Calculated properties

With r²SCAN, we obtain for CrTiO3 [R3c] a formation energy of -2.8 eV/atom.
Calculations on Ge4Te5 [P-3m1] with r²SCAN+rVV10 yield a formation energy of 0.0 eV/atom.